{"formula": "In3Ni2 (10-10)", "sg": "P-3m1", "case": "11.3 Å thick layer", "xc": "PBE", "remark": "doubtful: it includes the strain energy of another functional's geometry", "surface formation energy [J/m^2]": 1.19}
{"formula": "ordered Hf0.5Ti0.5Si (100)", "sg": "Pmn2_1", "case": "5.6 Å thick layer", "xc": "PW91", "remark": "doubtful: it includes the strain energy of another functional's geometry", "surface formation energy [J/m^2]": 1.82}
{"formula": "InSb-I (110)", "case": "13.9 Å thick layer", "expt.": "ionisation energy = 4.77 eV (single crystal, (110) face, photoelectric threshold)", "xc": "PBEsol", "valence band maximum below the vacuum level [eV]": 4.54}
{"formula": "hcp Co (0001)", "case": "10.1 Å thick layer", "xc": "PBE", "D(E) averaged from about 0.2 eV below to about 0.2 eV above E_F [states/eV per atom]": 0.999, "near-E_F spin polarization [%]": -70.02, "maximum site-projected spin moment [Bohr magnetons]": 1.827}
{"formula": "ordered In0.5Ga0.25Al0.25As0.75P0.25 (010)", "sg": "Cm", "case": "8.2 Å thick layer", "xc": "PBE0@PBE", "theoretical energy gap [eV]": 2.44}
{"formula": "LaSbTe (001)", "sg": "P4/nmm", "case": "9.4 Å thick layer", "xc": "SevenNet-0 (machine-learned potential)", "surface formation energy [J/m^2]": 0.24}
{"formula": "antifluorite Rb2Se (111)", "sg": "Fm-3m", "case": "13.8 Å thick layer", "xc": "HSE06@PBE", "theoretical minimum vertical band gap [eV]": 2.765}
{"formula": "KCaCO3F", "sg": "P-6m2", "case": "Rb substituting for K, 1 in 4", "xc": "PBE", "energy of substitution [eV]": 0.15}
{"formula": "Al2As3Ga (010)", "sg": "Imm2", "case": "12.2 Å thick layer", "xc": "PBEsol", "remark": "doubtful: it includes the strain energy of another functional's geometry", "surface formation energy [J/m^2]": 0.84}
{"formula": "GaSb", "sg": "I-4m2", "case": "(100) surface, 21.8 Å film", "xc": "PBEsol", "average nearest-neighbor distance [Å]": 2.809, "extent of the slab's atomic coordinates along the surface normal [Å]": 19.50, "minimum distance between any two atoms [Å]": 2.793}
{"formula": "AlRe2V", "sg": "F-43m", "xc": "PBE", "atomic volume [Å³/atom]": 14.3}
{"formula": "Al2CoNi2Ti (010)", "sg": "Amm2", "case": "6.1 Å thick layer", "xc": "PBEsol", "remark": "doubtful: the cell's symmetry or starting geometry may have kept it from a lower structure", "WF [eV]": 4.55}
{"formula": "H4CdZnO4", "sg": "P2/m", "case": "neutral H vacancy (site 2 of 2), 30-atom cell", "xc": "HSE06+D3(BJ)", "theoretical maximum gap around the Fermi energy [eV]": 2.374, "theoretical highest occupied to lowest unoccupied eigenvalue gap [eV]": 1.199, "total spin magnetic moment of the cell [Bohr magnetons]": 1, "maximum site-projected spin moment [Bohr magnetons]": 0.593}
{"formula": "HfTaSe4", "sg": "P2/m", "xc": "rev-vdW-DF2", "D(E) averaged from about 0.2 eV below to about 0.2 eV above E_F [states/eV per atom]": 0.362}
{"formula": "CoMn", "sg": "Pm-3m", "case": "Cu-on-Co substitution (CuCo), site fraction 1/16", "xc": "r2SCAN", "D(E) averaged from about 0.4 eV below to about 0.4 eV above E_F [states/eV per atom]": 0.728, "near-E_F spin polarization [%]": 65.94, "total spin magnetic moment of the cell [Bohr magnetons]": 66.88, "maximum site-projected spin moment [Bohr magnetons]": 3.229}
{"formula": "HfTiN", "sg": "Cmmm", "case": "Na substituting for Hf, 1 in 8", "xc": "r2SCAN", "remark": "doubtful: it includes the strain energy of another functional's geometry", "energy of substitution [eV]": 3.15}
{"formula": "ordered WTe1.5S0.5", "case": "two-dimensional crystal", "xc": "PBE", "average nearest-neighbor distance [Å]": 2.623, "thickness between the outermost atoms [Å]": 4.263, "lattice constant a [Å]": 6.803, "unit-cell edge length b [Å]": 12.34, "average distance between Te and its 3 nearest neighbours [Å]": 2.779, "average distance between S and its 3 nearest neighbours [Å]": 2.475}
{"formula": "Ge3N4", "sg": "I-43d", "case": "O-on-N substitution (ON), site fraction 1/16", "xc": "MACE-MPA-0 (machine-learned potential)", "energy of substitution [eV]": -1.95}
{"formula": "Mg2Zn", "sg": "I4/mmm", "case": "(101) surface, 9.3 Å film", "xc": "PBE", "average nearest-neighbor distance [Å]": 2.856, "extent of the slab's atomic coordinates along the surface normal [Å]": 8.326, "minimum distance between any two atoms [Å]": 2.834}
{"formula": "As3BIn2 (100)", "sg": "Imm2", "case": "9.8 Å thick layer", "xc": "PBEsol", "electron affinity χ [eV]": 4.16}
{"formula": "MnO2Zn", "sg": "P1", "case": "neutral O vacancy (VO) (site 3 of 4), supercell of 32 atoms", "xc": "HSE06", "theoretical maximum gap around the Fermi energy [eV]": 2.439, "theoretical highest occupied to lowest unoccupied eigenvalue gap [eV]": 2.439, "total spin magnetic moment of the cell [Bohr magnetons]": 0.000, "maximum site-projected spin moment [Bohr magnetons]": 4.025}
{"formula": "NiO", "sg": "I4/mmm", "case": "under +2.4% of biaxial strain in the (001) plane", "expt.": "unstrained NiO (Fm-3m): ordered moment = 1.9 μB (for Ni)", "xc": "r2SCAN", "remark": "not the ground state", "D(E) averaged from about 0.4 eV below to about 0.4 eV above E_F [states/eV per atom]": 0.021, "near-E_F spin polarization [%]": 3.32, "maximum site-projected spin moment [Bohr magnetons]": 1.696}
{"formula": "ordered Ge0.5Si0.5O2 (100)", "sg": "P-42_1m", "case": "8.7 Å thick layer", "xc": "PET-OMat-S+D3(BJ) (machine-learned potential)", "surface formation energy [J/m^2]": 1.31}
{"formula": "Na3Sb", "sg": "Cmcm", "case": "Sn-on-Sb substitution (SnSb), 1-in-8 doping, with -1.2% equibiaxial strain parallel to (11-20)", "xc": "PBEsol", "energy of substitution [eV]": 1.45}
{"formula": "InGa2Al2AsP4", "sg": "Cm", "xc": "MACE-MPA-0 (machine-learned potential)", "B_0 [GPa]": 83}
{"formula": "MoRu (11-20)", "sg": "P-6m2", "case": "8.3 Å thick layer", "xc": "SevenNet-l3i5 (machine-learned potential)", "surface formation energy [J/m^2]": 2.64}
{"formula": "C54 TiSi2", "sg": "Fddd", "case": "(001) surface, 8.5 Å film", "xc": "PBEsol", "surface formation energy [J/m^2]": 2.16}
{"formula": "AlAs2B2P", "sg": "P3m1", "case": "neutral B-on-Al antisite defect (BAl) (site 2 of 2), supercell of 48 atoms", "xc": "PBEsol", "D(E) averaged from about 0.4 eV below to about 0.4 eV above E_F [states/eV per atom]": 0.099}
{"formula": "Al2B4PN5", "sg": "C222", "xc": "MACE-MPA-0 (machine-learned potential)", "E_form [eV atom⁻¹]": -0.72}
{"formula": "Zn3S2Se", "sg": "P3m1", "case": "neutral S vacancy (site 1 of 2), 24-atom cell", "xc": "PBEsol", "average outward movement of the atoms coordinating the defect site [Å]": -0.195, "largest host-atom relaxation distance [Å]": 0.616}
{"formula": "NbMo2SnS8", "sg": "P-6m2", "case": "neutral Mo vacancy, 36-atom cell, from the pure elements", "xc": "PBE", "remark": "doubtful: it includes the strain energy of another functional's geometry", "E_f [eV]": 6.04}
{"formula": "GeO8Si2Zr", "sg": "P2/m", "xc": "PBEsol", "hole conductivity effective mass (directional harmonic mean) [mₑ]": 1.544, "Voigt–Reuss–Hill shear modulus [GPa]": 145.4, "E_VRH [GPa]": 366.4, "highest zone-center phonon frequency of the computed cell [cm^-1]": 890.2, "ΔE_mix vs. P2/m ZrGe3O8 and P2/m ZrSi3O8 [meV/atom]": 9.187}